| Crystal | Case | Theory | Remark | Minimum Si–O bond length [Å] | Largest bonded Si–O distance [Å] | Distance from surface Si to the bonded O atom of the adsorbate [Å] |
|---|---|---|---|---|---|---|
| dried amorphous SiO2, with strained, exposed Si and 1.4 free OH per nm² | surface Si atom (bonded to 4 O, and to O of the adsorbate; 1.1 Å below the adsorbate-free surface's top heavy atom; one of 2 alike) beside intact adsorbed Hf(OMe)4, coverage 0.69 per nm² | r2SCAN+rVV10 | one small patch, and a learned potential made the glass; the surface is metastable, as it has a lower form; at best metastable, as a reacted form is lower | 1.66 | 1.75 | 1.85 |